Simulation summary

Task: estimate the DFT-r2SCAN result for a Ga atom (bonded to 5 O; to 4 O without the defect; 3.92 Å from the defect) at an O vacancy holding two H (charge 0; as two H on metals; the missing O was bonded to 2 In and 1 Ga; nearest metals Ga at 1.7 Å, In at 2.0 Å, In at 2.4 Å, Ga at 3.3 Å and Zn at 3.8 Å) in amorphous InGaZnO4 of low density (4.75 g/cm³) (remark: not checked against measurements; a learned potential made the glass; with the core hole its sign may differ).
Answer: initial-state ΔBE(Ga 1s) vs. the Ga mean in the defect-free film 0.14 eV and initial-state chemical shift of the Ga 1s XPS binding energy from the same atom's defect-free value -0.05 eV